Calculated properties

When a Σ5(310) grain boundary in Cu with C in hole 2 is calculated with r2SCAN (CP2K, on a learned potential's structure, mesh ang: 44, transmission mesh ang: 200), the resistance-area product is 0.616 fΩ m². We ran r2SCAN (CP2K, on a learned potential's structure, f shell: True, mesh ang: 40, transmission mesh ang: 220) on a (11-22) boundary between two Ru grains and found that its resistance-area product is 0.393 fΩ m². We ran LDA (CP2K, on a learned potential's structure, grid ry: 600, mesh ang: 28, transmission mesh ang: 130) on a Σ27(115) grain boundary in Cu with S in hole 1 and found that its resistance-area product is 0.608 fΩ m². When a Σ5(310) copper grain boundary with oxygen occupying interstitial position 1 is calculated with r2SCAN (CP2K, on a learned potential's structure, mesh ang: 28, transmission mesh ang: 130), the resistance-area product is 0.934 fΩ m². We ran LDA (CP2K, on a learned potential's structure) on a Σ3(112) grain boundary in Mo with O at interstitial site 1 and C at interstitial site 2, in a 2-fold supercell and found that its resistance-area product is 1.294 fΩ m². We ran r2SCAN (our DFT code, on a learned potential's structure, cutoff ev: 550, lead ang: 30, mesh ang: 40, transmission mesh ang: 220) on the second structural variant of the Σ5(310) copper grain boundary and found that its resistance-area product is 0.206 fΩ m². When the Mo Σ13(134) grain boundary is calculated with LDA (CP2K, unrelaxed, basis: double-ζ polarised, mesh ang: 28, reach ang: 12, transmission mesh ang: 130), the resistance-area product is 0.77 fΩ m². We ran r2SCAN (CP2K, on a learned potential's structure, f shell: True, mesh ang: 28, transmission mesh ang: 130) on the carbon-decorated Σ5(310) grain boundary of molybdenum (solute in interstice 1, 2-fold supercell) and found that its resistance-area product is 0.971 fΩ m².